formula; space group; case; theory; result
Ge1 Mg1 N2; R-3m, no. 166; -; WC; mean atomic volume 9.7 Å3/atom
Al4 Mn1 Pd2; R-3m, no. 166; spins alternating (10-11) planes; HISS; calculated E_gap 0.00 eV
Cu1 In5 Ni2; Imm2, no. 44; at 4 GPa; r²SCAN; density of states N(E) averaged over approximately EF ± 0.2 eV 0.410 states/eV per atom
Ca5 Ir3 S12; P-62m, no. 189; -0.8% uniaxial strain along [1-100]; PBEsol; mean atomic volume 19.4 Å3/atom